Computed values

TaSn2PtSe8 [Pm, No. 6]; SOGGA; DOS near E_F (about ±0.4 eV) 0.256 states/eV per atom
TiCo2Ge [Fm-3m], (110) surface, 6.1 Å film; DFT (PBEsol); mean nearest-neighbour distance 2.407 Å; film thickness (nucleus to nucleus) 4.216 Å; min. internuclear distance 2.335 Å
IrBiS(100) surface [Pca2_1, No. 29], 6.1 Å thick layer; r2SCAN+rVV10+SOC; ionisation energy 4.57 eV
K2LiAlP2 [Ibam]; DFT (PBEsol); bulk elastic modulus 31 GPa
Co3PdNi2(11-20) surface [P-6m2, No. 187], 5.1 Å thick layer; HSE06 hybrid DFT (remark: doubtful: the run may have ended in a false, metastable or unconverged electronic or spin state); WF 4.32 eV
SnTeS4 [C2/m], sheet, 2 layers; rVV10; orientationally averaged effective hole mass (harmonic average) 0.586 m_0
VTa2Si2 [P4/mbm]; PBEsol+DMFT; largest persistent d-electron local moment in the paramagnet 0.389 μB; largest instantaneous d-electron local moment 1.867 μB; quasiparticle mass enhancement factor m*/m_b 1.226
ScSbTe(010) surface [Pnma, No. 62], 6.1 Å thick layer; optPBE-vdW; DOS near E_F (about ±0.2 eV) 0.625 states/eV per atom